According to transition-state theory on ωB97M-V//r2SCAN+rVV10, the reaction Hf(NMe2)4 → HfC8H24N4(H)* (in which the surface's O-H bond parts, with what it took from the surface in brackets; Hf(NMe2)4 = tetrakis(dimethylamido)hafnium) at a full inhibitor layer of isopropanol (bound by iPrOH + OH* → C3H7O* + H2O; 5.0 per nm²) on amorphous HfO2 with 6.7 OH per nm² (1.19 nm² cell, gas at 10 Pa) (remark: not checked against measurements; one patch of a glass that a learned potential made; with estimated vibrations) has a Arrhenius activation energy of the reaction from the adsorbed state (250 °C) of 2.07 eV, a log10 of the rate constant of the reaction from the adsorbed state in s⁻¹ (250 °C) of -10.0 and a log10 of the forward rate per site in s⁻¹, ignoring the reverse reaction (250 °C) of -17.9.

At the RPBE//r2SCAN+rVV10 level, the reaction HfCp(NMe2)3 → Hf(NMe2)3* + C5H5* (HfCp(NMe2)3 = (cyclopentadienyl)tris(dimethylamido)hafnium) on Mo(110), with half a layer of O in threefold hollows (2×1) (1.12 nm² cell) (remark: not checked against measurements) shows a reaction energy (from the separated reactants to the adsorbed products, with the surface annealed) of 1.35 eV.

At the transition-state theory on ωB97M-V//r2SCAN+rVV10 level, the reaction Ru(EtCp)* + H2 → RuH(EtCp)* + H* (with that H on an atom that held the fragment) on amorphous Al2O3 with 7.2 OH per nm², carrying the product of O-H* + Ru(EtCp)(dmpd) → O-Ru(EtCp)* + Hdmpd (1.11 nm² cell, gas at 10 Pa) (remark: not checked against measurements; a bond of the adsorbed molecule is much longer than in the gas; one patch of a glass that a learned potential made; the product can fall back, so it assumes a further step that takes 1 s; the slab has a lower form) shows a log10 of the net rate per site in s⁻¹, ignoring competing reactions (150 °C) of -13.2, a log10 of the net rate per site in s⁻¹, ignoring competing reactions (250 °C) of -12.7, a log10 of the net rate per site in s⁻¹, ignoring competing reactions (350 °C) of -12.4 and a log10 of the net rate per site in s⁻¹, ignoring competing reactions (450 °C) of -12.1.

According to rev-vdW-DF2//r2SCAN+rVV10, the reaction Ru(EtCp)(NC4H4) → Ru(EtCp)* + NC4H4* (Ru(EtCp)(NC4H4) = (ethylcyclopentadienyl)(pyrrolyl)ruthenium) on bare TiN(100) surface (1.16 nm² supercell) (remark: r2SCAN+rVV10 missed its lab check on barriers; a higher saddle may lie on the way; a lower, reacted state exists; an approximate top, which may be no true saddle) has an activation barrier (from the adsorbed state) of 1.14 eV.

At the transition-state theory on r2SCAN+rVV10 level, the reaction Ru(tmm)(CO)3 → Ru(tmm)(CO)2* + CO* (Ru(tmm)(CO)3 = tricarbonyl(trimethylenemethane)ruthenium) at a full inhibitor layer of butanoic acid (bound by nPrCOOH → C4H7O2* + ½ H2; 6.1 per nm²) on clean (111) surface of copper (supercell area 1.48 nm², p_gas = 10 Pa) (remark: not checked against measurements; a higher saddle may lie on the way; a surface atom is drawn up, over an unknown barrier; an unconfirmed saddle; the inhibitors move aside, over an unknown barrier; with estimated vibrations) shows a log10 of the prefactor of the reaction from the adsorbed state in s⁻¹ (250 °C) of 12.6 and a log10 of the rate constant of the reaction from the adsorbed state in s⁻¹ (250 °C) of -16.8.

According to transition-state theory on ωB97M-V//r2SCAN+rVV10, the reaction O-H* + Mn(iPr-amd)2 → O-Mn(iPr-amd)* + HiPr-amd (Mn(iPr-amd)2 = bis(N,N'-diisopropylacetamidinato)manganese) at a full inhibitor layer of (dimethylamino)trimethylsilane (bound by SiMe3(NMe2) + H* → SiC3H9* + C2H7N; 2.8 per nm²), less one molecule per cell, on amorphous SiO2 film surface with an areal OH density of 4.1/nm² (supercell area 1.45 nm², p_gas = 10 Pa) (remark: not checked against measurements; crowded by its periodic images; one patch of a glass that a learned potential made; the slab has a lower form; with estimated vibrations) has a log10 of the net rate per site in s⁻¹, ignoring competing reactions (150 °C) of 0.4, a log10 of the net rate per site in s⁻¹, ignoring competing reactions (250 °C) of -0.8 and a log10 of the net rate per site in s⁻¹, ignoring competing reactions (350 °C) of -1.6.

According to transition-state theory on HSE06-D3(BJ)//r2SCAN+rVV10, H2 adsorbed on hydroxylated monoclinic ZrO2(-111), with 4.5 bridging OH per nm², carrying the product of O-H* + Mo(NMe2)4 → O-Mo(NMe2)3* + HNMe2 (1.33 nm² cell, gas at 10 Pa) (remark: not checked against measurements; a bond of the adsorbed molecule is much longer than in the gas; includes a rearrangement of the surface; the precursor's own reaction is doubtful) has a log10 of the equilibrium fractional coverage by the intact molecule, ignoring reactions (250 °C) of -11.3.

At the transition-state theory on rev-vdW-DF2//r2SCAN+rVV10 level, H2 adsorbed on a full inhibitor layer of ethanol (bound by EtOH + OH* → C2H5O* + H2O; 4.7 per nm²) on amorphous Ta2O5 film surface with an areal OH density of 4.7/nm² (supercell area 1.27 nm², p_gas = 10 Pa) (remark: r2SCAN+rVV10 missed its lab check on layers' densities and losses; one patch of a glass that a learned potential made; the slab has a lower form) shows a log10 of the equilibrium fractional coverage by the intact molecule, ignoring reactions (250 °C) of -7.6.

At the transition-state theory on optB88-vdW//r2SCAN+rVV10 level, the reaction Ru(EtCp)* + H2 → RuH(EtCp)* + H* (with that H on an atom that held the fragment) on β-Si3N4(0001) with 6.0 OH and 6.0 NH per nm², carrying the product of O-H* + Ru(EtCp)(NC4H4) → O-Ru(EtCp)* + pyrrole (1.50 nm² cell, gas at 10 Pa) (remark: not checked against measurements; the slab has a lower form) shows a Arrhenius activation energy of the reaction from the adsorbed state (250 °C) of 1.06 eV, a log10 of the rate constant of the reaction from the adsorbed state in s⁻¹ (250 °C) of 2.6, a log10 of the reverse rate constant in s⁻¹ (250 °C) of 8.7 and a log10 of the forward rate per site in s⁻¹, ignoring the reverse reaction (250 °C) of -3.4.

According to transition-state theory on r2SCAN+rVV10, the reaction C2H3O2* + H2 → AcOH + H* at a full inhibitor layer of acetic acid (bound by AcOH → C2H3O2* + ½ H2; 5.2 per nm²) on pristine cubic TaN(100), distorted (supercell area 1.54 nm², p_gas = 10 Pa) (remark: this method missed its lab check on layers' densities and losses; a structure isn't fully relaxed; the ideal slab's distortion is peculiar to this cell) has a Arrhenius activation energy of desorption of the gaseous product (250 °C) of 1.81 eV, a log10 of the prefactor of desorption of the gaseous product in s⁻¹ (250 °C) of 18.1 and a log10 of the rate constant of desorption of the gaseous product in s⁻¹ (250 °C) of 0.7.

According to transition-state theory on HSE06-D3(BJ)//r2SCAN+rVV10, the reaction O-H* + MoCl5 → O-MoCl4* + HCl at a full inhibitor layer of acetic acid (bound by AcOH + OH* → C2H3O2* + H2O; 3.4 per nm²) on OH-terminated a-WO3 (4.1 OH/nm²) as a model for tungsten native oxide (supercell area 1.46 nm², p_gas = 10 Pa) (remark: not checked against measurements; a product has no bond to the surface, and might desorb; a surface atom is drawn up, over an unknown barrier; an unconfirmed saddle; its electronic state is in doubt; may be too low, as electrons probably enter the slab's coarsely sampled conduction band; one patch of a glass that a learned potential made; with estimated vibrations) has a log10 of the net rate per site in s⁻¹, ignoring competing reactions (250 °C) of -8.8, a log10 of the net rate per site in s⁻¹, ignoring competing reactions (400 °C) of -6.9 and a log10 of the net rate per site in s⁻¹, ignoring competing reactions (550 °C) of -5.7.

According to transition-state theory on rev-vdW-DF2//r2SCAN+rVV10, the reaction Hf(NMe2)4 → Hf(NMe2)3* + NMe2* (Hf(NMe2)4 = tetrakis(dimethylamido)hafnium) at a full inhibitor layer of diethyl disulfide (bound by Et2S2 → 2 C2H5S*; 2.5 per nm²) on clean (0001) surface of ruthenium (supercell area 1.57 nm², p_gas = 10 Pa) (remark: not checked against measurements; the inhibitors move aside, over an unknown barrier; with estimated vibrations) has a log10 of the rate constant of the reaction from the adsorbed state in s⁻¹ (250 °C) of -15.5.